First-principles data

## Ag at the Σ5 (310)[001] symmetric tilt grain boundary in fcc Rh, one solute atom per 0.91 nm²
r²SCAN results
remark: not checked against measurements
energy change on moving the solute from a substitutional site in bulk Rh to its most stable site on either fracture surface: -1.68 eV